| Formula | System | Method | Remark | Ru 3d5/2 core-level binding energy (CLBE, Fermi-level reference, aligned to one measured peak) [eV] | Ru 3d5/2 binding energy shift relative to the substrate peak [eV] |
|---|---|---|---|---|---|
| Ru(0001) with a quarter monolayer of atomic oxygen adsorbed at hcp hollows in a (2×2) arrangement | surface Ru atom (bonded to 9 Ru, and to S of the adsorbate; 1.2 Å below the adsorbate-free surface's top heavy atom) beside intact adsorbed MeSH, coverage 0.99 × 10¹⁴ cm⁻² | PBEsol ΔSCF on r2SCAN+rVV10 geometries | its lab check passed, but had no case like this | 279.69 | -0.30 |